DFT results

formula	symmetry	case	functional	remark	result
orthorhombic Cu2SiO3	Cmc21, #36	-	DFT (PBEsol)	doubtful	a-axis lattice constant 9.393 Å
trigonal CdZn2S3	P3m1, #156	+1.6% biaxial strain in the (11-20) plane	DFT (PBEsol)	-	a-axis lattice constant 3.919 Å; lattice constant c 9.788 Å; density ρ 4.393 g/cm3; mean nearest-neighbour (NN) spacing 2.365 Å; d_min(S–first shell) 2.328 Å; distance from sulfur to the furthest atom in its first coordination sphere 2.533 Å
CsNaMoCl6	P312	-2.4% biaxial strain in the (0001) plane	DFT (r2SCAN)	-	a-axis lattice constant 6.666 Å; lattice constant c 7.815 Å; density ρ 2.565 g/cm3; mean nearest-neighbour (NN) spacing 2.550 Å; d_min(Na–first shell) 2.738 Å; distance from sodium to the furthest atom in its first coordination sphere 2.738 Å
rhombohedral BaCa3Ge8	R32, #155	-	DFT (r2SCAN)	-	a-axis lattice constant 9.542 Å; lattice constant c 11.28 Å; density ρ 4.696 g/cm3; mean nearest-neighbour (NN) spacing 2.713 Å; d_min(Ge–first shell) 2.469 Å; distance from germanium to the furthest atom in its first coordination sphere 2.516 Å
BaSrMgAs2	Cmc21	-	DFT (r2SCAN)	-	a-axis lattice constant 4.543 Å; lattice parameter b 17.57 Å; lattice constant c 7.666 Å; density ρ 4.333 g/cm3; mean nearest-neighbour (NN) spacing 2.899 Å
triclinic Ag4S3O3	P1, #1	+2% biaxial strain in the (100) plane	DFT (r2SCAN)	-	a-axis lattice constant 4.045 Å; lattice parameter b 6.060 Å; lattice constant c 7.472 Å; density ρ 5.685 g/cm3; mean nearest-neighbour (NN) spacing 2.120 Å; d_min(Ag–first shell) 1.996 Å
monoclinic Al2HfN2	C2/m, #12	-	r²SCAN+D3(BJ)	-	a-axis lattice constant 5.133 Å; lattice parameter b 2.970 Å; lattice constant c 7.567 Å; density ρ 7.701 g/cm3; mean nearest-neighbour (NN) spacing 2.037 Å; mean nearest-neighbour (NN) distance of aluminum for a coordination number of 3 1.969 Å
TiPtS3Se	P3m1	-	r²SCAN+D3(BJ)	-	a-axis lattice constant 3.523 Å; lattice constant c 11.10 Å; density ρ 5.822 g/cm3; mean nearest-neighbour (NN) spacing 2.430 Å; d_min(Pt–first shell) 2.391 Å; distance from platinum to the furthest atom in its first coordination sphere 2.467 Å
monoclinic copper(III) fluoride (CuF3)	C2/m, #12	-	r²SCAN+D3(BJ)	-	a-axis lattice constant 4.997 Å; lattice parameter b 8.643 Å; density ρ 4.166 g/cm3; mean nearest-neighbour (NN) spacing 1.896 Å; cell angle beta (conventional cell) 110.2 deg
MnPt5	Cmmm	-	DFT (r2SCAN)	-	a-axis lattice constant 3.903 Å; lattice parameter b 11.85 Å; lattice constant c 3.918 Å; density ρ 18.89 g/cm3; mean nearest-neighbour (NN) spacing 2.740 Å
Nb5Cr	Cmmm	at 10 GPa	DFT (r2SCAN)	-	a-axis lattice constant 4.619 Å; lattice parameter b 13.15 Å; lattice constant c 3.186 Å; density ρ 8.862 g/cm3; mean nearest-neighbour (NN) spacing 2.651 Å; d_min(Cr–first shell) 2.605 Å
monoclinic KNa2PO3S	Cm, #8	-0.5% biaxial strain in the (001) plane	DFT (r2SCAN)	-	a-axis lattice constant 7.634 Å; lattice parameter b 7.863 Å; lattice constant c 5.488 Å; density ρ 2.499 g/cm3; mean nearest-neighbour (NN) spacing 1.946 Å; d_min(O–first shell) 1.534 Å